Calculated properties

- GaBP₂ (R3m): vdW-DF3-opt2 lowest q = 0 optical phonon frequency ν_opt (minus sign if imaginary) 68.67 cm⁻¹
- Cd₃MgS₂Te₂ (Pm): MACE-MPA-0 (machine-learned potential) lowest q = 0 optical phonon frequency ν_opt (minus sign if imaginary) 34.07 cm⁻¹
- Mg2ScMoO6 (C2/m): MACE-MPA-0 (machine-learned potential) lowest q = 0 optical phonon frequency ν_opt (minus sign if imaginary) -75.69 cm⁻¹
- Li2CdIn (F-43m): LDA lowest q = 0 optical phonon frequency ν_opt (minus sign if imaginary) 131.1 cm⁻¹
- InSeF (C2/m): SevenNet-0+D3(BJ) (machine-learned potential) lowest q = 0 optical phonon frequency ν_opt (minus sign if imaginary) 58.99 cm⁻¹
- IrNi₃Cu₂ (P-3m1): PET-OMat-S (machine-learned potential) lowest q = 0 optical phonon frequency ν_opt (minus sign if imaginary) 89.68 cm⁻¹
- AuCu₆In (P-6m2): PET-OMat-S (machine-learned potential) lowest q = 0 optical phonon frequency ν_opt (minus sign if imaginary) 45.21 cm⁻¹
- Pb₄GeS₂Se₃ (R-3m): PET-OMat-S (machine-learned potential) lowest q = 0 optical phonon frequency ν_opt (minus sign if imaginary) -57.89 cm⁻¹
- Ti3HfC3 (Cmcm): PBEsol lowest q = 0 optical phonon frequency ν_opt (minus sign if imaginary) 132.8 cm⁻¹
- B1 cadmium oxide, +2.25% uniaxial strain along [001], other dimensions held: PET-OMAD-S (machine-learned potential) lowest q = 0 optical phonon frequency ν_opt (minus sign if imaginary) 202.3 cm⁻¹
- Ge₃Si₃N₈ (R3): PET-MAD-S 1.6+D3(BJ) (machine-learned potential) lowest q = 0 optical phonon frequency ν_opt (minus sign if imaginary) 176.4 cm⁻¹
- Sc₂Ti₂BiSb (I4mm): HSE06 lowest q = 0 optical phonon frequency ν_opt (minus sign if imaginary) 81.50 cm⁻¹
- Ga2B2N3As (R3m): PET-OMAD-S (machine-learned potential) lowest q = 0 optical phonon frequency ν_opt (minus sign if imaginary) 90.30 cm⁻¹
- YGaO₃ (R3c): MACE-MPA-0 (machine-learned potential) lowest q = 0 optical phonon frequency ν_opt (minus sign if imaginary) 149.9 cm⁻¹
- BeZn₃Se₂Te₂ (Pmm2): PET-MAD-S 1.6 (machine-learned potential) lowest q = 0 optical phonon frequency ν_opt (minus sign if imaginary) 54.21 cm⁻¹
- BaBe₂MgB₂O₆F₂ (P-3): PET-OMat-S (machine-learned potential) lowest q = 0 optical phonon frequency ν_opt (minus sign if imaginary) 96.93 cm⁻¹
- Pt₂Ge₃Si (Aem2): PET-OMat-S (machine-learned potential) lowest q = 0 optical phonon frequency ν_opt (minus sign if imaginary) 25.37 cm⁻¹
- Mo₄CuGeC₂ (P-6m2): MACE-MPA-0 (machine-learned potential) lowest q = 0 optical phonon frequency ν_opt (minus sign if imaginary) 58.07 cm⁻¹
- Pd₂AgSn (P4/mmm): r2SCAN (remark: doubtful: it relaxed to a cell whose proportions differ from the given one's by over 8%) lowest q = 0 optical phonon frequency ν_opt (minus sign if imaginary) 65.68 cm⁻¹
- Ca3Al2In4 (C2/m): PET-OMAD-S (machine-learned potential) lowest q = 0 optical phonon frequency ν_opt (minus sign if imaginary) 45.35 cm⁻¹
- BaSrPb₄O₆ (Amm2): SevenNet-l3i5 (machine-learned potential) lowest q = 0 optical phonon frequency ν_opt (minus sign if imaginary) 38.84 cm⁻¹
- BaSrAu2S2F2 (P4mm): PBEsol lowest q = 0 optical phonon frequency ν_opt (minus sign if imaginary) -117.0 cm⁻¹
- Pb3HgTe4 (R-3m): PET-MAD-S 1.6 (machine-learned potential) lowest q = 0 optical phonon frequency ν_opt (minus sign if imaginary) 28.59 cm⁻¹
- TiCuAl (Imma): EAM (force field) lowest q = 0 optical phonon frequency ν_opt (minus sign if imaginary) -35.46 cm⁻¹
- KYZnCl₆ (P312): PET-OMat-S (machine-learned potential) lowest q = 0 optical phonon frequency ν_opt (minus sign if imaginary) 50.62 cm⁻¹
- VPd3 (P63/mmc): rVV10 lowest q = 0 optical phonon frequency ν_opt (minus sign if imaginary) 58.78 cm⁻¹
- MgPdAu6 (I4/mmm): PET-OMat-S (machine-learned potential) lowest q = 0 optical phonon frequency ν_opt (minus sign if imaginary) 49.24 cm⁻¹
- strontium digallide (P6/mmm), +4.5% uniaxial strain along [1-100], other dimensions held: PBEsol lowest q = 0 optical phonon frequency ν_opt (minus sign if imaginary) 72.63 cm⁻¹
- Ir2PbGa2 (P63/mmc): HSE06 lowest q = 0 optical phonon frequency ν_opt (minus sign if imaginary) 56.18 cm⁻¹
- Sc5PdAl4 (P4/mmm): r2SCAN lowest q = 0 optical phonon frequency ν_opt (minus sign if imaginary) 77.27 cm⁻¹
- Ca₂CdZnO₂S₂ (P3m1): rVV10 lowest q = 0 optical phonon frequency ν_opt (minus sign if imaginary) 56.45 cm⁻¹
- Ba2Sc2S5 (Ima2): PET-OMAD-S (machine-learned potential) lowest q = 0 optical phonon frequency ν_opt (minus sign if imaginary) 49.65 cm⁻¹